Calculated properties

r2SCAN on r2SCAN+rVV10 geometries predicts that a surface Pt atom (bonded to 9 Pt, and to N of the adsorbate; level with the adsorbate-free surface's top heavy atom; one of 3 alike) beside the adsorbed product of the step N2H4 → NHNH2* + H* (N2H4 dissociates at a bond to H) on pristine Pt(111) (coverage 0.94 per nm²) (remark: the program warned about the relaxation's electronic state; the product may have lower forms) has a ground-state QTAIM charge of Pt of 0.11 e and a q_Bader(Pt) with the core hole (hole charge included) of 0.13 e.
r2SCAN gives a near-interface V_P at the Al2O3/InP(001) interface, In-terminated (2.0 Å into the InP from interface 1, the upper cation-terminated (001) face of InP against Al2O3, at a site bonded to 4 In) (remark: one site in one model; includes a wider rearrangement of the stack; not converged with the cell's size; a charge may be bound only by the small cell; the same calculation in HSE06 missed its lab check) a U_eff (q = 0) of 0.11 eV and a U_eff (q = -1) of 0.55 eV.